DFT results

- CdBa$_2$SeO$_6$ in Fm$\bar{3}$m: r2SCAN median energy of the optical transitions 8.507 eV
- C$_{12}$H$_{12}$N$_2$Te$_2$ in P$\bar{1}$: rVV10 mean electron mass 0.98 m_e
- SnGe$_{12}$Si in R3m, at 2 GPa: PET-OMAD-S (machine-learned potential) volume 22.7 Å³/atom
- Zn$_2$Cu$_4$SiGeSe$_6$Te$_2$ in Pm: GAM volume 25.0 Å³/atom
- ZrMoSeTe$_3$ in P3m1: r²SCAN+rVV10 (remark: doubtful: it includes the strain energy of another functional's geometry) energy of formation -0.70 eV/atom
- Pb4SSe2Te in F222, -1.5% biaxial strain in the (110) plane: r2SCAN computed smallest direct gap 0.377 eV
- Pd5PbAs in P4/mmm, -2.4% biaxial strain in the (001) plane: PBEsol volume 16.1 Å³/atom
- rhombohedral perovskite GaLaO$_3$: SevenNet-l3i5 (machine-learned potential) energy of formation -2.68 eV/atom
- In$_6$AgBa in P4/mmm: LDA density of states within about 0.2 eV of the Fermi level 0.272 states/eV per atom
- CaCo2Pb2 in I4/mmm: HISS+SOC computed band gap 0.00 eV
- Ni$_5$PtFeMn in Amm2: MACE-MPA-0 (machine-learned potential) volume 12.0 Å³/atom
- Nb$_{12}$TiTa$_2$ in I4/m, -2.25% uniaxial strain along [001], other dimensions held: HSE06 density of states within about 0.4 eV of the Fermi level 1.148 states/eV per atom, energy relative to the unstrained cell 6.966 meV/atom, uniaxial stress, positive in tension -5.889 GPa
- Ni$_2$LaSb$_2$ in I4/mmm: BEEF-vdW density of states within about 0.2 eV of the Fermi level 0.438 states/eV per atom
- Cr$_2$Ta$_5$ in C2/m: PBEsol density of states within about 0.2 eV of the Fermi level 0.975 states/eV per atom, shear modulus (Hill average) 64.02 GPa, Young's modulus (Hill average) 175.1 GPa, Poisson's ratio (Hill average) 0.367, longitudinal speed of sound in a polycrystal 4.496 km/s, transverse speed of sound in a polycrystal 2.058 km/s
- NiFe$_5$Re in R3m: MACE-MPA-0 (machine-learned potential) volume 12.3 Å³/atom
- HfZr3Ni2Ge2Si2 in Cm, -3% biaxial strain in the (010) plane: PBEsol (remark: doubtful: the average over energy may be far from the value at the Fermi level itself, and can even change the other way) density of states within about 0.2 eV of the Fermi level 0.503 states/eV per atom
- Np2Pt2Sn in P4/mbm: PBEsol volume 21.3 Å³/atom
- Zr2Ni3Cu3 in R32: EAM (force field) volume 13.5 Å³/atom
- BiMgBaF in P4/nmm: SOGGA volume 25.7 Å³/atom
- TiPt3Ag2 in Cmmm: r²SCAN+SOC volume 15.7 Å³/atom
- TiCl$_3$, atomically thin sheet: r2SCAN lattice constant a 6.162 Å, mean distance to the nearest neighbour 2.423 Å, height between the outermost atoms 2.773 Å, shortest distance from Ti to its first shell of neighbours 2.423 Å, longest distance from Ti to its first shell of neighbours 2.423 Å
- Rh$_2$YMgSi$_2$ in P$\bar{3}$m1: PBEsol density of states within about 0.2 eV of the Fermi level 0.421 states/eV per atom, shear modulus (Hill average) 66.66 GPa, Young's modulus (Hill average) 169.6 GPa, elastic constant C11 247.9 GPa, elastic constant C12 96.12 GPa, elastic constant C13 68.44 GPa
- Cu$_2$AgI$_4$ in P$\bar{4}$2m, -1% biaxial strain in the (110) plane: optB86b-vdW density of states within about 0.2 eV of the Fermi level 0.764 states/eV per atom
- ThNa$_2$Sb$_2$ in P$\bar{3}$m1: HSE06 energy of formation -0.77 eV/atom